Within DFT-LDA, rutile-type TiO$_{2}$ with 2 substitutional Al on the Ti sublattice and 1 vacancy on the O sublattice per 16-formula-unit cell (lowest arrangement found, (100) film at -1% biaxial strain, space group Cm, the ideal rutile cell's axes) (remark: the same calculation in PBEsol on the r2SCAN+rVV10 structure missed its lab check; the rutile cell can't hold a distortion that may lower it) is found to have an ε$_{∞}$,aa of 6.30, an ε$_{∞}$ along b of 6.17 and an ε^∞_cc of 7.68.
Within harmonic transition-state theory on optB88-vdW//rev-vdW-DF2, acac* → CH$_{3}$C(O)CHC(CH$_{2}$)O* + H* on Al/Co-terminated CoAl(110) (acac: acetylacetonate) (remark: the same calculation in rev-vdW-DF2 missed its lab check on barriers) is found to have a log10 of the forward rate constant in s⁻¹ at 200 °C of 7.5, a log10 of the forward rate constant in s⁻¹ at 300 °C of 8.4, a log10 of the forward rate constant in s⁻¹ at 400 °C of 9.1 and a log10 of the backward rate constant in site⁻¹ s⁻¹ at 300 °C and unit coverages of 4.7.
Within ωB97M-V//ωB97X-D3(BJ), gaseous GeF3(OMe2) (name: (dimethyl ether)trifluorogermanium) (remark: not checked against measurements) is found to have an adiabatic electron affinity for forming the anion as weakly bound fragments of 3.65 eV.
Within ωB97X-D3(BJ), the bimolecular gas-phase exchange WOCl$_{4}$ + SiH$_{2}$I$_{2}$ → WOCl$_{3}$I + SiH$_{2}$ClI is found to have an entropy of activation at 298 K and 1 bar (singlet pathway, from separated reactants) of -181.6 J/(mol K) and a ΔZPE‡ (singlet, relative to separated reactants) of 2.7 kJ/mol.